First-principles data

Task: estimate the DFT-r2SCAN result for V2Pd8NiRu [C2/m].
Answer: density of states within about 0.4 eV of the Fermi energy 1.050 states/eV per atom

Q: What does DFT-PBEsol give for In4AlBi4Sb [P1]?
A: The density of states within about 0.4 eV of the Fermi energy is 0.089 states/eV per atom and the energy of mixing ΔE_mix (reference states: In4AlSb5 and In4AlBi5, both in space group I-4) is 1.381 meV atom⁻¹.